First-principles data

Compound	System	Method	Remark	H − H(separated reactants) at 298 K [kJ/mol]
reaction intermediate of Ga(CH3)3 + TiCl4 → Ga(CH3)2Cl + Ti(CH3)Cl3 (ligand exchange, gas phase)	singlet, both breaking and forming bonds present	PW6B95-D3(BJ)//ωB97X-D3(BJ)	not checked against measurements	-5.4
gas-phase H + Nb(CH3)3Cl2 abstraction product complex before dissociation into Nb(CH3)3Cl and HCl	doublet state	PBE0-D3(BJ)//ωB97X-D3(BJ)	not checked against measurements	-49.1
the product complex of the gas-phase ligand exchange Al(CH3)2Cl + SiH2Cl2 → Al(CH3)Cl2 + SiH2ClCH3	singlet	PBE0-D3(BJ)//ωB97X-D3(BJ)	not checked against measurements	-119.5
reactant complex of the gas-phase addition Ta((CH3)3CN)(N(CH3)2)3 + NH3 → Ta((CH3)3CNH)(N(CH3)2)3(NH2)	2S+1 = 1	PBE0-D3(BJ)//ωB97X-D3(BJ)	not checked against measurements	-26.8
reactant complex of the gas-phase reaction HfCpCl3 + SiH(NH2)3 → HfHCpCl2 + SiCl(NH2)3	singlet; second reactant: a molecular model of a hydride on nitride; surface modeled: silicon nitride	PW6B95-D3(BJ)//ωB97X-D3(BJ)	not checked against measurements	-76.0
reactant complex of the gas-phase abstraction CuI + H → Cu + HI	doublet state	ωB97M-V//ωB97X-D3(BJ)	not checked against measurements	-114.2
encounter complex of Si(CH3)3(OCH3) and Si(OH)2(OSiH3)2 on the gas-phase pathway to Si(CH3)3(OSi(OH)(OSiH3)2) and CH3OH	singlet; second reactant: a molecular model of a geminal silanol; surface modeled: silica	ωB97M-V//ωB97X-D3(BJ)	not checked against measurements	-42.3
intermediate of the gas-phase reaction HfI4 + HOSiH2OSiH2OH → Hf(OSiH2OSiH2OH)I3 + HI	singlet, whose only reacting bonds are the old Hf-I and the old H-O and the new Hf-O and the new H-O; path: proton relay through the neighboring OH; second reactant: a molecular model of a pair of neighbouring silanols; surface modeled: silica	PW6B95-D3(BJ)//ωB97X-D3(BJ)	not checked against measurements	-52.1
the product complex of the gas-phase ligand exchange MoO2Br2 + Al(CH3)3 → MoO2(CH3)Br + Al(CH3)2Br	singlet	ωB97M-V//ωB97X-D3(BJ)	not checked against measurements	-142.5
intermediate of the gas-phase oxidative addition RhCp + H2 → RhH2Cp	triplet electronic state, with both the bonds the reaction breaks and those it forms	r2SCAN-D4//ωB97X-D3(BJ)	not checked against measurements	-97.3
gas-phase adduct of Al(CH3)3 with N2H4 preceding protonolysis to Al(NH2NH)(CH3)2 and CH4	2S+1 = 1	PBE0-D3(BJ)//ωB97X-D3(BJ)	not checked against measurements	-104.0
product complex of the gas-phase ligand exchange BCl3 + Al(N(CH3)2)3 → BCl2N(CH3)2 + Al(N(CH3)2)2Cl	2S+1 = 1	r2SCAN-D4//ωB97X-D3(BJ)	not checked against measurements	-292.4
pre-reaction complex of the gas-phase insertion Al(CH3)2Cl + SiF2 → Al(SiF2CH3)(CH3)Cl	2S+1 = 1	PBE0-D3(BJ)//ωB97X-D3(BJ)	not checked against measurements	-82.1
the product complex of the gas-phase abstraction MoOCl3 + SiH3 → MoOCl2 + SiH3Cl	triplet	r2SCAN-D4//ωB97X-D3(BJ)	not checked against measurements	-120.9
intermediate in the insertion channel leading to Zr(SiClF2)Cl3 in the gas-phase ZrCl4 + SiF2 reaction	singlet, both breaking and forming bonds present	PW6B95-D3(BJ)//ωB97X-D3(BJ)	not checked against measurements	-49.5
reactant complex of the gas-phase ligand exchange Ru(dmpd)2 + AlH3 → RuH(dmpd) + AlH2(dmpd)	singlet; dmpd: 2,4-dimethylpentadienyl	PW6B95-D3(BJ)//ωB97X-D3(BJ)	not checked against measurements	-62.3
post-reaction complex for the gas-phase ligand metathesis Al(CH3)2Cl + AlH3 → AlH(CH3)Cl + AlH2(CH3)	2S+1 = 1	PW6B95-D3(BJ)//ωB97X-D3(BJ)	not checked against measurements	-137.2
reactant complex of the gas-phase oxidative addition Ru(chd)(CO)2 + SiH2Cl2 → RuH(SiHCl2)(chd)(CO)2	singlet; chd: 1,3-cyclohexadiene	ωB97M-V//ωB97X-D3(BJ)	not checked against measurements	-55.7
prereaction complex for gas-phase formation of RhH(CH2CHCH2)Cl(CO) from Rh(CH2CHCH2)(CO) and HCl by oxidative addition (OA)	2S+1 = 1	r2SCAN-D4//ωB97X-D3(BJ)	not checked against measurements	-62.6
the reactant complex of the gas-phase oxidative addition Co(CH2CHCH2)(CO)2 + Si2H6 → Co(CH2CHCH2)(SiH3)2(CO)2	singlet	r2SCAN-D4//ωB97X-D3(BJ)	not checked against measurements	-48.9
reactant complex of the gas-phase ligand exchange Si(CH3)3(N(CH3)2) + Zn(C2H5)2 → Si(CH2CH3)(CH3)2(N(CH3)2) + Zn(C2H5)(CH3)	2S+1 = 1	PW6B95-D3(BJ)//ωB97X-D3(BJ)	not checked against measurements	-35.1
pre-reaction complex of the gas-phase insertion MoF5 + SiCl2 → Mo(SiCl2F)F4	doublet state	ωB97M-V//ωB97X-D3(BJ)	not checked against measurements	-94.0
reactant complex of the gas-phase reaction Hf(CH3O)3Cp + SiF(OH)(OSiH3)2 → Hf(OSiF(OSiH3)2)(CH3O)3 + CpH	singlet; second reactant: a molecular model of a silanol beside a fluoride; surface modeled: silica	PBE0-D3(BJ)//ωB97X-D3(BJ)	not checked against measurements	-63.2
prereaction adduct in the vapor-phase silylation CuCl + SiHCl3 → Cu(SiCl3) + HCl	2S+1 = 1	PBE0-D3(BJ)//ωB97X-D3(BJ)	not checked against measurements	-81.2
intermediate of the gas-phase ligand exchange Nb((CH3)3CN)(N(CH3)2)3 + AlH3 → NbH((CH3)3CN)(N(CH3)2)2 + AlH2(N(CH3)2)	singlet, both breaking and forming bonds present	ωB97M-V//ωB97X-D3(BJ)	not checked against measurements	-161.0
reactant complex of the gas-phase ligand exchange Ni(tmeda)Cl2 + BH3 → NiH(tmeda)Cl + BH2Cl	triplet; tmeda: tetramethylethylenediamine	ωB97M-V//ωB97X-D3(BJ)	not checked against measurements	-59.4
product complex of the gas-phase protolysis Mo(CH2CHCH2)Cp(CO)2 + CH3OH → Mo(CH2CHCH2)(CH3O)(CO)2 + CpH	2S+1 = 1	PW6B95-D3(BJ)//ωB97X-D3(BJ)	not checked against measurements	123.8
the product complex of the gas-phase ligand exchange Rh(C2H4)2Cp + AlH3 → RhH(C2H4)2 + AlH2Cp	singlet	PBE0-D3(BJ)//ωB97X-D3(BJ)	not checked against measurements	-83.4
WOF4···N2H4 reactant complex on the gas-phase addition pathway to W(NH2NH)(OH)F4	2S+1 = 1	r2SCAN-D4//ωB97X-D3(BJ)	not checked against measurements	-81.1
an intermediate of the gas-phase ligand exchange Ru(MeCp)2 + AlH3 → RuH(MeCp) + AlH2(MeCp)	singlet, with both the old and the new bonds	PBE0-D3(BJ)//ωB97X-D3(BJ)	not checked against measurements	-32.2
the reactant complex of the gas-phase reaction MoOF4 + Si(NH2)4 → Mo(NHSi(NH2)3)(OH)F4	singlet; second reactant: a molecular model of an amino group; surface modeled: silicon nitride	ωB97M-V//ωB97X-D3(BJ)	not checked against measurements	-67.4
reaction intermediate of RhCl(CO)2 + Al(CH3)3 → Rh(CH3)(CO)2 + Al(CH3)2Cl (ligand exchange, gas phase)	singlet, both breaking and forming bonds present	PBE0-D3(BJ)//ωB97X-D3(BJ)	not checked against measurements	-167.7